At the PBEsol level, B20 cobalt monosilicide [P2<sub>1</sub>3] (geometry optimized at the r²SCAN level) shows a mean Fermi velocity v<sub>F</sub> of 1.78 ×10⁵ m/s.
According to r²SCAN, Mg<sub>2</sub>Ni<sub>3</sub>Si Laves phase (geometry optimized at the r²SCAN level) has a mean Fermi velocity v<sub>F</sub> of 4.67 ×10⁵ m/s.
At the PBEsol level, hexagonal zirconium monophosphide (geometry optimized at the r²SCAN level) shows a mean Fermi velocity v<sub>F</sub> of 5.06 ×10⁵ m/s.
At the r²SCAN level, Lu<sub>7</sub>Te [Cmcm] (r2SCAN-relaxed structure, a < b < c) (remark: a lower, magnetic state may exist) shows a mean Fermi velocity v<sub>F</sub> of 2.36 ×10⁵ m/s.
At the r²SCAN level, BaPd<sub>2</sub>Sb<sub>2</sub> [P4/nmm] (geometry optimized at the r²SCAN level) shows a mean Fermi velocity v<sub>F</sub> of 5.84 ×10⁵ m/s.
According to PBEsol, phi-AgIn<sub>2</sub> [I4/mcm] (geometry optimized at the r²SCAN level) has a mean Fermi velocity v<sub>F</sub> of 12.3 ×10⁵ m/s.
At the LAK level, B<sub>2</sub>LuOs [Pnma] (r²SCAN meta-GGA geometry, axes labelled c, a, b from longest to shortest) shows a mean Fermi velocity v<sub>F</sub> of 2.57 ×10⁵ m/s.
According to r²SCAN, C15 LuRh<sub>2</sub> (geometry optimized at the r²SCAN level) has a mean Fermi velocity v<sub>F</sub> of 4.58 ×10⁵ m/s.
At the LAK level, CuP<sub>2</sub>Y [P4/nmm] (geometry optimized at the r²SCAN level) shows a mean Fermi velocity v<sub>F</sub> of 10.8 ×10⁵ m/s.
According to LAK, Td-tantalum iridium tetratelluride (r2SCAN-relaxed structure, a < b < c) (remark: without dispersion, so weakly bound layers or chains may lie too far apart; its Fermi surface is small, so slight doping could change this greatly) has a mean Fermi velocity v<sub>F</sub> of 2.97 ×10⁵ m/s.
According to r²SCAN, β-Ta2H [C222] (r2SCAN structure, axes a < b < c) has a mean Fermi velocity v<sub>F</sub> of 6.58 ×10⁵ m/s.
At the r²SCAN level, LiNi2Si [Fm-3m] (r2SCAN structure) shows a mean Fermi velocity v<sub>F</sub> of 6.27 ×10⁵ m/s.
At the LAK level, Li2AuSb [F-43m] (r2SCAN structure) (remark: the lattice has imaginary phonons at 295 K in one or more functionals) shows a mean Fermi velocity v<sub>F</sub> of 5.72 ×10⁵ m/s.
At the r2SCAN + SOC level, MgPPd<sub>5</sub> [P4/mmm] (geometry optimized at the r²SCAN level) shows a mean Fermi velocity v<sub>F</sub> of 6.49 ×10⁵ m/s.
According to r²SCAN, Pt<sub>3</sub>Zr<sub>5</sub> [P6<sub>3</sub>/mcm] (geometry optimized at the r²SCAN level) has a mean Fermi velocity v<sub>F</sub> of 2.57 ×10⁵ m/s.
At the PBEsol level, ZrCu2Zn [Fm-3m] (r2SCAN structure) shows a mean Fermi velocity v<sub>F</sub> of 5.80 ×10⁵ m/s.
According to PBEsol, AlLuNi [P-62m] (geometry optimized at the r²SCAN level) has a mean Fermi velocity v<sub>F</sub> of 4.30 ×10⁵ m/s.
According to r2SCAN + SOC, tantalum heminitride [P-3m1] (geometry optimized at the r²SCAN level) has a mean Fermi velocity v<sub>F</sub> of 7.89 ×10⁵ m/s.
At the PBEsol level, ScZn<sub>2</sub> [P6<sub>3</sub>/mmc] (geometry optimized at the r²SCAN level) shows a mean Fermi velocity v<sub>F</sub> of 2.88 ×10⁵ m/s.
At the HSE06 level, AuSbTl [Pna2<sub>1</sub>] (r2SCAN-relaxed structure, c < a < b) (remark: without dispersion, so weakly bound layers or chains may lie too far apart) shows a mean Fermi velocity v<sub>F</sub> of 5.90 ×10⁵ m/s.
At the r²SCAN level, BaCuN [C2/c] (r²SCAN geometry, b < c < a setting) (remark: its Fermi surface is small, so slight doping could change this greatly; it has a gap, or nearly one, in some functional, so may be no metal) shows a mean Fermi velocity v<sub>F</sub> of 2.24 ×10⁵ m/s.
According to PBEsol, InZr<sub>3</sub> [Pm-3m] (geometry optimized at the r²SCAN level) has a mean Fermi velocity v<sub>F</sub> of 4.14 ×10⁵ m/s.
According to r2SCAN + SOC, Lu2AlSi2 [Immm] (r2SCAN structure, axes a < b < c) has a mean Fermi velocity v<sub>F</sub> of 6.23 ×10⁵ m/s.
According to r2SCAN + SOC, Au<sub>3</sub>Y [Pmmn] (relaxed using the r2SCAN functional, a the shortest axis and b the longest) has a mean Fermi velocity v<sub>F</sub> of 7.32 ×10⁵ m/s.